Crystal, Case, Method, Remark, Molecular adsorption energy (negative if bound) [eV]
amorphous HfO2 with 6.7 OH per nm², "bis(cyclopentadienyl)dimethylhafnium adsorbed on a full inhibitor layer of butanethiol (bound by BuSH + OH* → C4H9S* + H2O; 3.3 per nm²), less one molecule per cell,, 1.19 nm² cell", r2SCAN+rVV10, not checked against measurements; one patch of a glass that a learned potential made, -0.81